First-principles data

Compound & Symmetry & System & Functional & Result \\
\hline
InGaAl2P2SbAs & Cm & - & PET-OMat-S+D3(BJ) (machine-learned potential) & longitudinal sound velocity v_l (polycrystalline) 4.840 km/s; transverse elastic wave velocity in the polycrystal 2.537 km/s; Debye temperature from elastic constants 292.6 K \\
Au3CuSn4 & P-3m1, trigonal & Bi-for-Sn substitution (Bi_Sn) (site 1 of 4), site fraction 1/24 & SG4 & mean density of states in a window of roughly ±0.4 eV centred on E_F 0.365 states/eV per atom \\